DFT results

With r2SCAN+rVV10, we obtain for Fm-3m CaF2(111) on P63/mmc InSe(0001) a work of separation (WoS) of 0.329 J m⁻², a d_min (film–substrate) of 3.25 angstrom and an interfacial dipole shift of 0.129 eV.
With r2SCAN+rVV10, we obtain for Sb (0001) in contact with C-terminated W2C (110) an interfacial cleavage energy of 1.24 J m⁻², a Young contact angle θY of 0 degrees and an interface distance d_int of 2.35 angstrom.
Calculations on Pm-3m SrTiO3(100) on I41/a SrZnF4(001) with r2SCAN+rVV10 yield a work of separation (WoS) of 1.35 J m⁻², a d_min (film–substrate) of 2.05 angstrom and an interfacial dipole shift of -0.298 eV.
With r2SCAN+rVV10, we obtain for P6/mmm TaB2(0001) on Fm-3m ThN(100) a work of separation (WoS) of 3.46 J m⁻², a d_min (film–substrate) of 2.74 angstrom and an interfacial contact potential of 4.02 eV.